Computed values

With r²SCAN+rVV10, we obtain for Ba2GaS5Ti (Cmc2_1, #36) a 5p orbital population per Ba atom (occupied states) of 6.0, a centre of gravity of the occupied Ba 5p states with respect to the top of the valence band of -13.21 eV, a 4s orbital population per Ga atom (occupied states) of 1.0, a centre of gravity of the occupied Ga 4s states with respect to the top of the valence band of -8.96 eV, a 4p orbital population per Ga atom (occupied states) of 1.7 and a 3d orbital population per Ti atom (occupied states) of 2.6. Calculations on BaH4N2 (I4_1/amd, #141) with r2SCAN meta-GGA yield a 5p orbital population per Ba atom (occupied states) of 6.0, a centre of gravity of the occupied Ba 5p states with respect to the top of the valence band of -11.31 eV, a 2p orbital population per N atom (occupied states) of 4.6, a centre of gravity of the occupied N 2p states with respect to the top of the valence band of -2.64 eV, a 1s orbital population per H atom (occupied states) of 0.4 and a centre of gravity of the occupied H 1s states with respect to the top of the valence band of -5.79 eV. Calculations on LaZr5 (P-6m2, #187) with r2SCAN meta-GGA yield a 5d orbital population per La atom (occupied states) of 2.6, a centroid of the occupied La 5d PDOS (E_F = 0) of -1.18 eV, a 4f orbital population per La atom (occupied states) of 0.2, a centroid of the occupied La 4f PDOS (E_F = 0) of -0.65 eV, a 4d orbital population per Zr atom (occupied states) of 3.0 and a centroid of the occupied Zr 4d PDOS (E_F = 0) of -1.40 eV. Calculations on La2ScSi2 (Immm, #71) with r2SCAN meta-GGA yield a 3p orbital population per Si atom (occupied states) of 3.0 and a centroid of the occupied Si 3p PDOS (E_F = 0) of -2.16 eV. With r²SCAN+U, we obtain for K2N6NiO12Sr (Fm-3, #202) a 3p orbital population per K atom (occupied states) of 6.0, a centre of gravity of the occupied K 3p states with respect to the top of the valence band of -12.78 eV, a 3d orbital population per Ni atom (occupied states) of 8.3, a centre of gravity of the occupied Ni 3d states with respect to the top of the valence band of -3.29 eV, a 2p orbital population per N atom (occupied states) of 2.6 and a centre of gravity of the occupied N 2p states with respect to the top of the valence band of -7.43 eV. Calculations on MoPZr (P-62m, #189) with r2SCAN meta-GGA yield a 4d orbital population per Zr atom (occupied states) of 3.1, a centroid of the occupied Zr 4d PDOS (E_F = 0) of -2.63 eV, a 4d orbital population per Mo atom (occupied states) of 5.5, a centroid of the occupied Mo 4d PDOS (E_F = 0) of -2.15 eV, a 3p orbital population per P atom (occupied states) of 3.6 and a centroid of the occupied P 3p PDOS (E_F = 0) of -4.53 eV. With r²SCAN+rVV10, we obtain for C8H12CuN4O6V2 (P2_1/c, #14) a 3d orbital population per Cu atom (occupied states) of 9.2, a centre of gravity of the occupied Cu 3d states with respect to the top of the valence band of -2.26 eV, a 3d orbital population per V atom (occupied states) of 3.0, a centre of gravity of the occupied V 3d states with respect to the top of the valence band of -4.00 eV, a 2p orbital population per C atom (occupied states) of 2.8 and a centre of gravity of the occupied C 2p states with respect to the top of the valence band of -5.25 eV. Calculations on BaGa2Ir3 (P6/mmm, #191) with r2SCAN meta-GGA yield a 5p orbital population per Ba atom (occupied states) of 5.9, a centroid of the occupied Ba 5p PDOS (E_F = 0) of -12.69 eV, a 5d orbital population per Ir atom (occupied states) of 8.2, a centroid of the occupied Ir 5d PDOS (E_F = 0) of -2.27 eV, a 4s orbital population per Ga atom (occupied states) of 1.2 and a centroid of the occupied Ga 4s PDOS (E_F = 0) of -7.19 eV.